| compound | system | theory | remark | result |
|---|---|---|---|---|
| gaseous AlMePh⁻ | singlet, anion of: methyl(phenyl)aluminium | ωB97X-D3(BJ) | - | shortest Al–C bond length (central atom to ligand) 2.045 Å; maximum centre-to-ligand Al–C distance 2.074 Å; angle subtended at Al by two C atoms 98 deg |
| gaseous Al(iPr)3⁺ | doublet, cation of: triisopropylaluminium | ωB97X-D3(BJ) | - | shortest Al–C bond length (central atom to ligand) 1.937 Å; maximum centre-to-ligand Al–C distance 2.199 Å; C-Al-C bond angle (min.) 109 deg; maximum C-Al-C angle 140 deg |
| gaseous AlMe3(CO)⁻ | doublet, anion of: carbonyltrimethylaluminium | ωB97X-D3(BJ) | - | shortest Al–C bond length (central atom to ligand) 2.005 Å; maximum centre-to-ligand Al–C distance 2.086 Å; C-Al-C bond angle (min.) 105 deg; maximum C-Al-C angle 113 deg |
| gaseous AlH2(CH2CHCH2) | - | PBE0-D3(BJ) | - | shortest center-to-ligand Al-C bond length 2.088 Å; longest Al–C distance, centre to ligand 2.297 Å; d(Al-H), central atom to ligand 1.579 Å; IAO partial charge of the central Al atom 0.74 e; central-atom Al net charge from Bader charge analysis 2.23 e |
| gaseous AlMe2Et⁺ | doublet, cation of: ethyldimethylaluminium | ωB97X-D3(BJ) | - | shortest Al–C bond length (central atom to ligand) 1.915 Å; maximum centre-to-ligand Al–C distance 2.246 Å; C-Al-C bond angle (min.) 106 deg; maximum C-Al-C angle 148 deg |
| gaseous Al(EtCp)Me⁺ | singlet, cation of: (ethylcyclopentadienyl)(methyl)aluminium | ωB97X-D3(BJ) | - | shortest Al–C bond length (central atom to ligand) 1.909 Å; maximum centre-to-ligand Al–C distance 2.136 Å; C-Al-EtCp angle 180 degrees |
| gaseous AlMe3(C2H4)⁻ | doublet, anion of: (ethylene)trimethylaluminium | ωB97X-D3(BJ) | - | shortest Al–C bond length (central atom to ligand) 2.021 Å; maximum centre-to-ligand Al–C distance 2.909 Å; C-Al-C bond angle (min.) 110 deg; maximum C-Al-C angle 111 deg; smallest C-Al-C2H4 angle 100 degrees; largest C-Al-C2H4 angle 124 degrees |
| gaseous AlMe2Ph⁻ | doublet, anion of: dimethyl(phenyl)aluminium | ωB97X-D3(BJ) | - | shortest Al–C bond length (central atom to ligand) 2.011 Å; maximum centre-to-ligand Al–C distance 2.016 Å; C-Al-C bond angle (min.) 109 deg; maximum C-Al-C angle 112 deg |
| gaseous AlMe3(NCMe)⁺ | doublet, cation of: (acetonitrile)trimethylaluminium | ωB97X-D3(BJ) | - | shortest Al–C bond length (central atom to ligand) 1.931 Å; maximum centre-to-ligand Al–C distance 2.330 Å; Al–N distance 1.974 Å; C-Al-C bond angle (min.) 100 deg; maximum C-Al-C angle 137 deg; smallest C–Al–N valence angle 97 deg |
| gaseous AlMe2Et | - | PBE0-D3(BJ) | - | shortest Al–C bond distance between the central atom and a ligand 1.958 Å; longest Al–C distance from central atom to ligand 1.965 Å; IAO partial charge of the central Al atom 1.17 e; central-atom Al charge from Bader charge analysis 2.29 e |
| gaseous Al(MeCp)3 | - | PBE0-D3(BJ) | - | shortest Al–C bond distance between the central atom and a ligand 2.030 Å; longest Al–C distance from central atom to ligand 3.352 Å; IAO partial charge of the central Al atom 1.15 e; central-atom Al charge from Bader charge analysis 2.29 e |
| gaseous Al(allyl)3⁺ | doublet, rearranged, cation of: tris(allyl)aluminium | ωB97X-D3(BJ) | - | shortest Al–C interatomic distance 1.940 Å |
| gaseous Al(CH2CHCH2)(C2H5)2 | - | PBE0-D3(BJ) | - | shortest center-to-ligand Al-C bond length 1.973 Å; longest Al–C distance, centre to ligand 2.323 Å; IAO partial charge of the central Al atom 1.05 e; central-atom Al net charge from Bader charge analysis 2.28 e |
| gaseous AlMe2(CH2SiMe3) | name: dimethyl(trimethylsilylmethyl)aluminium | ωB97X-D3(BJ) | - | shortest Al–C bond length (central atom to ligand) 1.945 Å; maximum centre-to-ligand Al–C distance 1.958 Å; angle subtended at Al by two C atoms 120 deg |
| gaseous AlMe2(dmae)⁺ | doublet, cation of: (2-dimethylaminoethoxo)dimethylaluminium | ωB97X-D3(BJ) | - | shortest Al–C bond length (central atom to ligand) 1.930 Å; maximum centre-to-ligand Al–C distance 2.287 Å; Al–O distance 1.705 Å; Al–N distance 1.973 Å; angle subtended at Al by two C atoms 99 deg; smallest C–Al–N valence angle 106 deg |
| gaseous AlMe2(OSiMe3)⁺ | doublet, cation of: dimethyl(trimethylsiloxo)aluminium | ωB97X-D3(BJ) | - | shortest Al–C bond length (central atom to ligand) 1.930 Å; maximum centre-to-ligand Al–C distance 2.207 Å; Al–O distance 1.625 Å; angle subtended at Al by two C atoms 105 deg; smallest C–Al–O valence angle 108 deg; maximum bond angle θ(C-Al-O) 147 deg |
| gaseous Al(C2H5)2(EtCp) | - | PBE0-D3(BJ) | - | shortest center-to-ligand Al-C bond length 1.983 Å; longest Al–C distance, centre to ligand 2.349 Å; IAO partial charge of the central Al atom 1.10 e; central-atom Al net charge from Bader charge analysis 2.31 e |
| gaseous Al(allyl)2⁻ | singlet, anion of: bis(allyl)aluminium | ωB97X-D3(BJ) | - | shortest Al–C bond length (central atom to ligand) 2.111 Å; maximum centre-to-ligand Al–C distance 4.029 Å; allyl-Al-allyl angle 83 degrees |
| gaseous AlMe(OSiMe3)⁺ | singlet, rearranged, cation of: methyl(trimethylsiloxo)aluminium | ωB97X-D3(BJ) | - | shortest Al–C interatomic distance 1.902 Å; Al–O distance 1.687 Å |
| gaseous AlMe2(nBu) | - | PBE0-D3(BJ) | - | shortest Al–C bond distance between the central atom and a ligand 1.962 Å; longest Al–C distance from central atom to ligand 1.970 Å; IAO partial charge of the central Al atom 1.12 e; central-atom Al charge from Bader charge analysis 2.30 e |
| gaseous AlMe2(nPr)⁻ | doublet, anion of: dimethyl(propyl)aluminium | ωB97X-D3(BJ) | the ion is at best metastable | shortest Al–C bond length (central atom to ligand) 2.013 Å; maximum centre-to-ligand Al–C distance 2.019 Å; C-Al-C bond angle (min.) 110 deg; maximum C-Al-C angle 111 deg |
| gaseous Al(EtCp) | name: (ethylcyclopentadienyl)aluminium | ωB97X-D3(BJ) | - | shortest Al–C bond length (central atom to ligand) 2.316 Å; maximum centre-to-ligand Al–C distance 2.332 Å |